Calculated properties

Formula; Theory; Computed energy gap [eV]
orthorhombic perovskite KNbO3; GGA-PBEsol; 1.92